Calculated properties

Task: estimate the DFT-PBEsol result for rhombohedral In3BSbAs3 (R3m).
Answer: c33 132.4 GPa, c44 26.42 GPa, Poisson's ratio (Voigt–Reuss–Hill average) 0.287, estimated Vickers hardness (empirical correlation) 4.583 GPa, aggregate compressional wave velocity V_P 4.224 km/s and polycrystalline shear wave velocity 2.309 km/s

Q: What does DFT-PBEsol give for Pt3Cu2 (P-3m1)?
A: The c33 is 350.6 GPa, the c44 is 42.37 GPa, the Poisson's ratio (Voigt–Reuss–Hill average) is 0.354, the aggregate compressional wave velocity V_P is 4.471 km/s, the polycrystalline shear wave velocity is 2.125 km/s and the Debye temperature derived from elastic moduli is 297.0 K.